First-principles data

Crystal & Space group & System & Method & Result \\
\hline
FrBe$_{2}$BO$_{3}$F$_{2}$ & R32, No. 155 & biaxially strained by -1% in the (0001) plane & DFT-PBEsol & elastic strain energy 1.923 meV atom⁻¹; ⟨σ$_{∥}$⟩ (tension positive) -2.229 GPa \\
graphite (C) & P63/mmc & +1% uniaxial strain along [1-100] & vdW-DF3-opt1 & elastic strain energy 2.540 meV atom⁻¹; uniaxial stress (tension positive) 10.19 GPa \\
scandium sulfide Sc$_{2}$S$_{3}$ & C2/m, No. 12 & uniaxially strained by -1.5% along [010] & WC & elastic strain energy 1.839 meV atom⁻¹; uniaxial stress (tension positive) -1.761 GPa \\
strontium bismuth oxide Sr$_{2}$Bi$_{2}$O$_{7}$ & Imma, No. 74 & uniaxially strained by -1.6% along [001] & DFT-r2SCAN & elastic strain energy 2.022 meV atom⁻¹; uniaxial stress (tension positive) -2.684 GPa \\
cubic Si$_{3}$N$_{4}$ & - & biaxially strained by +1% in the (111) plane & non-SCC DFTB (tight binding) & elastic strain energy 2.414 meV atom⁻¹; ⟨σ$_{∥}$⟩ (tension positive) 4.111 GPa \\
4H hexagonal Ag & - & uniaxially strained by +1.2% along [11-20] & MACE-MPA-0 (machine-learned potential) & elastic strain energy 0.542 meV atom⁻¹; uniaxial stress (tension positive) 0.769 GPa \\
lanthanum copper oxide LaCuO$_{2}$ & P6$_{3}$/mmc, No. 194 & biaxially strained by +0.5% in the (0001) plane & PET-MAD-S 1.6 (machine-learned potential) & elastic strain energy 0.441 meV atom⁻¹; ⟨σ$_{∥}$⟩ (tension positive) 0.790 GPa \\
CdZn3Se3Te & Pmm2 & -1.2% uniaxial strain along [010] & PET-OMat-S (machine-learned potential) & elastic strain energy 0.761 meV atom⁻¹; uniaxial stress (tension positive) -0.763 GPa \\
ordered In$_{0.75}$Ga$_{0.25}$P$_{0.75}$As$_{0.25}$ & Pm, No. 6 & biaxially strained by -0.75% in the (001) plane & TM & elastic strain energy 1.133 meV atom⁻¹; ⟨σ$_{∥}$⟩ (tension positive) -0.958 GPa \\
LiHfIrGe & F-43m & +3% shear strain between [001] and [110] & BEEF-vdW & elastic strain energy 4.268 meV atom⁻¹; shear stress σ$_{s}$ 3.013 GPa \\
In$_{2}$AlP$_{2}$As & P3m1, No. 156 & biaxially strained by -4.5% in the (0001) plane & PET-MAD-S 1.6 (machine-learned potential) & elastic strain energy 47.22 meV atom⁻¹; ⟨σ$_{∥}$⟩ (tension positive) -7.267 GPa \\
ferroelectric LiTaO$_{3}$ & - & biaxially strained by +3% in the (0001) plane & DFT-r2SCAN & elastic strain energy 12.97 meV atom⁻¹; ⟨σ$_{∥}$⟩ (tension positive) 6.679 GPa \\